At the HISS level, Bi_{Hf} in monoclinic hafnium oxide in P2₁/c (net spin 1 μB at charge 0 and 0 μB at charge -1) (remark: one charge is never the lowest (negative U); such values missed their lab check) shows a vertical emission energy if radiative (electron capture at charge 0) of 3.05 eV and a vertical photoionization energy (electron release from charge -1) of 5.14 eV.